Br₂ on Ir(111) precovered with 0.25 ML O in fcc sites, (2×2) cell, molecularly adsorbed at 0.98 per nm² / r2SCAN+rVV10 (remark: at best metastable, as a reacted form is lower in r2SCAN+rVV10) / shortest bond from adsorbate Br to surface Ir 2.45 Å / largest change in Br-Br bond length on adsorption 0.206 Å